Calculated properties

| Crystal | Space group | Theory | Alloy formation enthalpy from the Pm parent compounds Sc2InGa3N6 and Sc2InAl3N6 [meV per atom] |
|---|---|---|---|
| Sc2InAl2GaN6 | Pm, no. 6 | r2SCAN+D3(BJ)-ATM | 10.62 |